Simulation summary

We ran DD-PBE0 on HSE06 geometries on Si on La's site next to a vacancy of O in hexagonal La2O3 (space group P-3m1) (charge +2, spin 1/2, on the O site with 6 La at a mean 2.73 Å, about Cs symmetry, nucleus: La with 6 O at 2.35 to 2.71 Å, with the most spin) (remark: the isotropic part lacks core polarization) and found that its ¹³⁹La isotropic hyperfine coupling constant is 257 MHz and its anisotropic ¹³⁹La hyperfine coupling constant b (A∥ = a + 2b) is 32.7 MHz.